{"formula": "Ni5CuAl4", "sg": "#123", "xc": "DFT-PBEsol", "E_f [eV/atom]": -0.5}
{"formula": "Ga2Al3PBi4", "sg": "R3m", "xc": "PET-OMat-S (machine-learned potential)", "elastic stiffness coefficient c44 [GPa]": 21.03, "νH": 0.265, "longitudinal sound velocity vl (polycrystalline) [km s⁻¹]": 3.497, "speed of sound (shear waves, polycrystal) [km s⁻¹]": 1.977, "Debye temperature from elastic wave velocities [K]": 208.8}
{"formula": "Pt2CuAl", "sg": "#123", "xc": "r²SCAN+rVV10", "E_f [eV/atom]": -0.7}
{"formula": "Zn3Se2Te", "sg": "#156", "xc": "DFT-r2SCAN", "crystal density [g/cm^3]": 5.404, "mean NN distance [Å]": 2.484, "lattice parameter a [Å]": 4.109, "lattice parameter c [Å]": 20.25, "⟨d⟩ from the Zn site to its 4 NNs [Å]": 2.523}
{"formula": "Cd4SSe3", "sg": "#6", "case": "(001) biaxial strain, ε = -1.6%", "xc": "Stillinger-Weber (force field)", "mean atomic volume [Å³ per atom]": 26}
{"formula": "Hf2Cr3Pt", "sg": "#166", "xc": "DFT-HSE06", "calculated band gap [eV]": 0.0}
{"formula": "CaZnPN", "sg": "P4/nmm", "xc": "DFT-HSE06", "mean atomic volume [Å³ per atom]": 16}
{"formula": "CaPdCuGa2", "sg": "#119", "xc": "DFT (LDA)", "remark": "doubtful: it relaxed to a cell whose proportions differ from the given one's by over 8%", "mean atomic volume [Å³ per atom]": 17}
{"formula": "CoGe", "sg": "#62", "case": "(010) biaxial strain, ε = -1%", "xc": "DFT-PBEsol", "lowest q = 0 optical phonon frequency ν_opt (minus sign if imaginary) [cm⁻¹]": 109.8}
{"formula": "HfPt2Ni", "sg": "#123", "xc": "DFT-PBEsol", "lowest q = 0 optical phonon frequency ν_opt (minus sign if imaginary) [cm⁻¹]": 105.6, "phonon-limited basal-plane resistivity at 300 K [uOhm cm]": 10.54, "c-axis electron-phonon resistivity at 300 K [uOhm cm]": 8.993, "λep": 0.047, "electronic MFP λe (T = 300 K) [nm]": 84.72}
{"formula": "HfTaVC2", "sg": "#5", "xc": "HISS+SOC", "calculated band gap [eV]": 0.0}
{"formula": "Mg2SiO4", "sg": "#164", "case": "(0001) biaxial strain, ε = +3%", "xc": "DD-RSH-CAM", "calculated band gap [eV]": 8.8, "experiment": "unstrained Mg2SiO4 (forsterite, Pnma): band gap = 8.8 eV (298 K, approximate value)"}
{"formula": "WRu3Al2", "sg": "#123", "case": "(100) biaxial strain, ε = -2%", "xc": "DFT-PBEsol", "lowest q = 0 optical phonon frequency ν_opt (minus sign if imaginary) [cm⁻¹]": 111.6}
{"formula": "Pt2AuCu2", "sg": "C2/m", "xc": "EAM (force field)", "Voigt–Reuss–Hill shear modulus [GPa]": 52.08, "Young's modulus E in the Hill approximation [GPa]": 143.8, "largest normal-mode wavenumber at the simulation cell's Brillouin-zone center [cm⁻¹]": 201.2, "νH": 0.381, "longitudinal sound velocity vl (polycrystalline) [km s⁻¹]": 3.958, "speed of sound (shear waves, polycrystal) [km s⁻¹]": 1.735}
{"formula": "Al3N2Sb", "sg": "P3m1", "xc": "DFT-r2SCAN", "remark": "doubtful", "electronic density of states near the Fermi level (within about 0.4 eV) [states/eV per atom]": 0.185}
{"formula": "GeSb2S4", "sg": "#166", "case": "(0001) biaxial strain, ε = -1%", "xc": "r²SCAN+rVV10", "lowest q = 0 optical phonon frequency ν_opt (minus sign if imaginary) [cm⁻¹]": 21.58}
{"formula": "CaSb2HfO6", "sg": "#146", "xc": "DFT-PBEsol", "conduction-band effective mass [m₀]": 0.75}
{"formula": "InGaSe2", "sg": "#160", "xc": "DFT-PBEsol", "E_f [eV/atom]": -0.4}
{"formula": "La3YIn2Se3S3", "sg": "#8", "xc": "BEEF-vdW", "electronic density of states near the Fermi level (within about 0.4 eV) [states/eV per atom]": 0.677}
{"formula": "LaIn2HgSi", "sg": "#107", "xc": "optB86b-vdW", "electronic density of states near the Fermi level (within about 0.2 eV) [states/eV per atom]": 0.471}
{"formula": "CaPdN", "sg": "#123", "xc": "WC", "electronic density of states near the Fermi level (within about 0.2 eV) [states/eV per atom]": 0.522, "Fermi-surface average of vF [10⁵ m/s]": 4.862}
{"formula": "GaAl5P5As", "sg": "#8", "case": "external pressure of 3 GPa", "xc": "mBJ", "calculated band gap [eV]": 2.2}
{"formula": "Ga4AlP2As3", "sg": "#160", "case": "+3% biaxial strain parallel to (0001), zero out-of-plane strain", "xc": "DFT-HSE06", "calculated band gap [eV]": 1.4}
{"formula": "CsInRuH6", "sg": "#149", "xc": "DFT-r2SCAN", "remark": "doubtful", "hole eff. mass (directional harmonic avg.) [m₀]": 3.482}